adsorbed GeCl$_4$ on bare Co(0001), coverage 1.19 per nm², reacted: split into Ge (on Co) and 4 × Cl (on Co), 4 Ge-Cl bonds opened; vdW-DF2; shortest Ge-Co bond length between adsorbate and surface: 2.38 Å